DFT results

At the PBEsol level, self-diffusion along the Σ9 (114)[1-10] symmetric tilt GB in fcc Ir (remark: the same calculation in r2SCAN missed its lab check) shows an Ir vacancy formation energy of 1.37 eV and an E_f(Ir_i) of 2.55 eV.